Task: estimate the RS-DDH result for MgCd3Te4 [P3m1] (+1% uniaxial strain along [1-100]).
Answer: calculated smallest direct gap 1.879 eV